r2SCAN meta-GGA gives a Ga atom (bonded to 4 O; 3.58 Å from the defect) at an O vacancy holding one H (charge -1; as H on metal; the missing O was bonded to 1 In, 1 Ga and 2 Zn; nearest metals Ga at 1.9 Å, Zn at 2.0 Å, In at 2.2 Å, Zn at 2.7 Å and Ga at 3.5 Å) in InGaZnO4 (amorphous, low density, 5.53 g/cm³) (remark: not checked against measurements; a learned potential made the glass; it may ionize in a larger cell; metals trap two of the electrons, and in HSE06 such forms are almost never as stable as charge +1; without the cell's charged background, about 0.2 eV higher per unit of positive charge; with the core hole its sign may differ) an initial-state Ga 1s core-level binding energy shift relative to the Ga average in the defect-free film of 0.00 eV and a change in the atom's initial-state Ga 1s binding energy on introducing the defect of 0.03 eV.